Simulation summary

We ran DFT (LDA) on Cu2GaBSe4 [I-4, tetragonal] and found that its bulk modulus is 92 GPa. When the (11-20) surface of LuScPt2Bi2 [R3m] (7.0 Å film) is calculated with DFT (r2SCAN) (remark: doubtful), the density of states within about 0.2 eV of the Fermi level is 0.195 states/eV per atom. When a 2D sheet of ordered InTe0.5Se0.5 [R3m, rhombohedral] (layer count 3) is calculated with r²SCAN+D3(BJ) (remark: doubtful), the electron affinity is 4.17 eV. We ran PBEsol+D3 on tiemannite (mercury(II) selenide) and found that its computed band gap is 0.00 eV. Measurements on HgSe (F-43m) find a band gap of 0.0 eV (zero-gap material). When YAl5N6 [P2/m] is calculated with DFT-PBE, the hole mass (harmonic mean over directions) is 0.510 m_e. We ran MACE-MPA-0 (machine-learned potential) on ordered W0.5Mo0.5Si2 [C2/m, monoclinic] and found that its lowest optical phonon at the zone centre (negative if imaginary) is 110.7 cm⁻¹. When B2 nickel monoaluminide is calculated with PW91, the density of states within about 0.2 eV of the Fermi level is 0.407 states/eV per atom and the mean Fermi velocity is 7.466 10⁵ m/s. When a 2D sheet of SnSSe [Cm, monoclinic] (layer count 2) is calculated with r²SCAN+rVV10 (remark: doubtful), the electron affinity is 5.19 eV. When neutral interstitial O in Ge2N2O [Cmc2_1, orthorhombic] (supercell size: 30 atoms, reference: pure elements) is calculated with vdW-DF-C09 (remark: doubtful: it includes the strain energy of another functional's geometry), the formation energy is 0.39 eV. We ran DFT (LDA) on Hf2SnS6 [C2/m] and found that its electron effective mass is 0.59 electron masses. When Al4TaNb3O16 [Immm] is calculated with DFT (r2SCAN), the computed band gap is 1.93 eV. We ran DFT-PBE on the InGaPAs (11-20) surface [R3m, rhombohedral] (d_slab = 6.2 Å) and found that its electron affinity is 4.57 eV. When InAl2As2Sb [Cm, monoclinic] is calculated with DFT-PBEsol, the density is 4.610 g/cm³, the mean distance to the nearest neighbour is 2.525 Å and the mean distance from In to its 4 nearest neighbours is 2.704 Å. When Mg2SnSiN4 [I-4] is calculated with DFT-PBE, the volume is 12.5 Å³ per atom. When the nickel (001) surface (d_slab = 3.5 Å) is calculated with PET-OMat-S (machine-learned potential), the surface energy is 2.36 J/m². When Ni (Fm-3m) is measured, the mean surface energy is 1.9 J/m². When a Mo substitutional on Mn in BaMn2Sb2 [I4/mmm, tetragonal] (25% Mo doping) is calculated with DFT (LDA) (remark: not the ground state), the density of states within about 0.4 eV of the Fermi level is 0.797 states/eV per atom, the spin polarisation near the Fermi level is -17.48 %, the net spin moment of the cell is 9.332 μB and the largest spin moment on one atom is 3.155 μB.